DFT results

bare molybdenum(110), MoO2Cl2 adsorbed on a full inhibitor layer of isopropanol (bound by iPrOH → C3H7O* + ½ H2; 3.9 per nm²), less one molecule per cell,, 1.54 nm² supercell; r²SCAN+rVV10 (remark: the inhibitors move aside, over an unknown barrier); minimum interatomic distance between O of the adsorbed molecule and Mo of the substrate surface: 2.12 Å; shortest Mo–Mo distance between the molecule and the surface: 2.63 Å; precursor Mo height relative to the top of the undisturbed layer (highest heavy atom): -1.4 Å; net charge of the adsorbed molecule by Bader charge analysis: -2.00 e